DFT results

compound, space group, method, result
TaTi2C3, Immm, DFT (PBE), length of lattice vector a 3.103 Å; cell parameter along the b axis 4.392 Å; c lattice constant 9.303 Å; density ρ 8.192 g/cm^3; average nearest-neighbor distance ⟨d_NN⟩ 2.182 Å
H₂HgSnO₄, "Pmc2₁, no. 26", MACE-MPA-0 (machine-learned potential), lowest optical phonon frequency at Γ (imaginary shown as negative) 10.04 cm⁻¹
Ca₂LaGeP, "P4mm, no. 99", LAK, computed VBM–CBM gap 0.21 eV
Pd₄Cu₅Sn₃, "P3m1, no. 156", DFT (PBE), cell volume per atom 15.6 Å³/atom